Crystal	Space group	System	Method	Remark	Result
monoclinic ZrO2	P21/c, no. 14	Sr substitutional on Zr (Sr_Zr), net spin moment: 1 μB for charge -1, 0 μB for charge -2	HISS	one charge is never the lowest (negative U); this method missed its lab check	(−1/−2) charge transition level above the VBM 1.54 eV; (−1/−2) charge transition level below the CBM 4.60 eV
gaseous GaCl2(NHtBu)	-	name: (tert-butylamido)dichlorogallium	binary-encounter-Bethe (BEB) theory on G0W0 levels//ωB97X-D3(BJ)	not checked against measurements	electron-impact total ionization cross section (TICS) at 10 eV 0.0665 Å²; electron-impact total ionization cross section (TICS) at 12 eV 0.422 Å²; electron-impact total ionization cross section (TICS) at 15 eV 2.86 Å²; electron-impact total ionization cross section (TICS) at 20 eV 8.22 Å²; electron-impact total ionization cross section (TICS) at 30 eV 15.7 Å²; electron-impact total ionization cross section (TICS) at 50 eV 21.7 Å²
Ti2CN	I41/amd, no. 141	vacancy-mediated Os diffusion, ordered-alloy cell, substitutional defect at Ti as a complex with a Ti monovacancy	optB86b-vdW on r²SCAN geometries	not checked against measurements	Eb(solute–vacancy), with Eb > 0 for attraction 0.41 eV
amorphous InGaO_x (In/Ga = 2/1)	-	nearest metal to an H on metal at an O vacancy holding two H (charge 0)	LAK ΔSCF on r²SCAN geometries	not checked against measurements; a learned potential made the glass; some sites aren't minima in HSE06; some sites include a lasting rearrangement of the glass	average Ga 2p chemical shift at 9 gallium sites from the mean gallium binding energy in the defect-free film -0.08 eV; minimum Ga 2p core-level shift (CLS) across 9 Ga sites, referenced to the mean Ga binding energy in the defect-free film -0.40 eV; maximum ΔEB(Ga 2p) over 9 Ga-occupied sites, referenced to the mean for Ga in the defect-free film 0.37 eV; Ga 2p XPS BE shift variability between sites where the probed atom is Ga (1 SD, n = 9) 0.25 eV; Ga 2p core-level binding energy shift relative to the Ga average in the defect-free film, averaged over the 5 sites bonded to 3 O and 1 H -0.02 eV; Ga 2p core-level binding energy shift relative to the Ga average in the defect-free film, averaged over the 4 sites bonded to 4 O and 1 H -0.15 eV
4H-SiC	P63mc, no. 186	B substitutional on Si paired with antisite C on the Si sublattice (B_Si–C_Si), 4H polytype, charge 0, C1 symmetry, local vibrational mode: the 2nd highest of 5 found about its light atoms, mostly of atoms other than the defect's C and B, in a phonon gap	r²SCAN	further local modes may be missing	higher of the kinetic energy distribution (KED) fractions for the 2 carbon atoms 1.64 Å from the defect's boron 0.18; mode KE fraction on one C (1.65 Å from defect B) 0.18; fraction of the mode's kinetic energy on one C atom 1.69 Å from the defect C (larger fraction of 2 such atoms) 0.12; mode KE fraction on one C at 1.64 Å from defect B (lower of 2 values) 0.04; proportion of the vibrational mode's kinetic energy localised on the boron of the defect 0.04; fraction of the mode's kinetic energy on one C atom 1.68 Å from the defect C atom 0.03
atomic H adsorbed on Si-terminated IrSi(011) (axes b < a < c) precovered with 5.7 F per nm²	-	A = 1.57 nm²	rev-vdW-DF2	this method missed its lab check on clean surfaces; the surface itself rearranges; an adsorbed state may be short-lived; the layer has a lower arrangement that the search missed	formation energy with H2(g) as the reference state -0.69 eV; E_ads − E_ads(clean surface), positive if weaker -0.32 eV
amorphous InZnO_x (In/Zn = 2/1)	-	O atom (bonded to 3 In and 2 Zn at 2.11 to 2.39 Å), defect-free, melt-quenched sample 4	r²SCAN	such values missed their lab check; a learned potential made the glass	¹⁷O quadrupole coupling constant (C_Q) 1.87 MHz; electric field gradient asymmetry parameter 0.22
CuAu-ordered GaAlAs2	P-4m2, no. 115	Nb substitutional on Al (Nb_Al), alloy with ordered site occupancies	DD-RSH-CAM	-	300 K emission peak width (FWHM) for capture of a CBM electron by the +1 charge state 0.20 eV